With DFT (r2SCAN), we obtain for an interstitial boron atom in As3NSn2Zn2 in C2 a B binding energy (one added atom) of -0.89 eV, a ΔV on adding one B atom of 25.0 Å³ and a net cell magnetic moment change ΔM for one added B atom of 0.96 μ_B. Calculations on Al2Fe5Si (100) in I4/mmm with DFT (r2SCAN) yield an O adsorption energy (r2SCAN) of -1.20 eV, a C adsorption energy (r2SCAN) of 1.99 eV and a r2SCAN-calculated ΔΔE_ads(C − O) of 3.191 eV. With a hydrogen-like model (on r2SCAN's band mass), we obtain for Al on Si's site in FeSi-type RuSi in P213 (remark: a hydrogen-like estimate) an acceptor level above the VBM of 0.01 eV and a deepest defect transition level, from the nearer of the VBM and CBM of 0.01 eV. Calculations on Hg2CdI6 in C2/c with r2SCAN+rVV10 yield an average volume per atom of 40.4 A^3/atom. Calculations on BeCu2S4Sn in I-4 with an optimally tuned hybrid with spin-orbit coupling yield a calculated band gap Eg of 1.84 eV. With PBE0, we obtain for cubic BaO3Sn a formation enthalpy of -2.28 eV atom⁻¹. With hybrid DFT (HSE06), we obtain for the neutral oxygen vacancy in AlNbO4 in I41md (O-rich) a defect formation energy of 6.00 eV. Calculations on BiIr2Nd5 in I4/mcm with DFT (r2SCAN) yield a formation enthalpy of -0.78 eV atom⁻¹. With DFT (r2SCAN), we obtain for tetragonal AuCsI3 perovskite in I4/mmm an ε∞ (r2SCAN) of 11.81. With DFT (r2SCAN), we obtain for Hf7O16W (10-1) in P1 (remark: may be polar) a surface energy γ of 1.45 J/m². Calculations on wurtzite MgTe with an optimally tuned hybrid with spin-orbit coupling yield a calculated band gap Eg of 3.98 eV. Experimentally, it has a band gap of 3.49 eV (β, wurtzite, direct). With DFT (r2SCAN), we obtain for Au2Sc7Te2 in Imm2 a lowest antisite pair formation energy of 1.28 eV. Calculations on the (110) surface of PbSn3 in P-4m2 with r2SCAN+rVV10 yield a surface energy γ of 0.65 J/m². Calculations on Ca2O3V in C2/m with hybrid DFT (HSE06) yield a net magnetization of 0.00 μB/atom. With DFT (r2SCAN), we obtain for Fe3PdAs8 in P2/m a formation enthalpy of -0.18 eV atom⁻¹. Calculations on Pt2SiTi in Pnma with DFT (r2SCAN) yield an average volume per atom of 15.2 A^3/atom. Calculations on Ba3Mo2O7 in I4/mmm with DFT (r2SCAN) yield a maximum local moment m_max of 0.85 μ_B and a magnetization of 0.00 T. With r2SCAN+rVV10, we obtain for Cl6Cs2LiSc in Fm-3m an elastic shear modulus of 16 GPa and a Young's modulus of 40 GPa. With DFT (r2SCAN), we obtain for BaO5Ti2 (111) in Pnma a surface energy γ of 0.85 J/m². Calculations on Bi2NiTi4 (001) in I4/mcm (slab: large) with RPBE yield an adsorption energy of atomic oxygen at the GGA-RPBE level of -2.058 eV. With DFT (r2SCAN), we obtain for In3ZnZr2 in Cmmm a net magnetization of 0.00 μB/atom. Calculations on MgRuSn2 (010) in Cmcm with DFT (r2SCAN) yield an Ead (intact CO2, r2SCAN) of -1.08 eV. Calculations on Lu4O12Ti3 in P-1 with DFT (r2SCAN) yield a compression modulus of 193 GPa. Calculations on CoRhTi2 (110) in P4/mmm with DFT (r2SCAN) yield a surface energy γ of 2.11 J/m².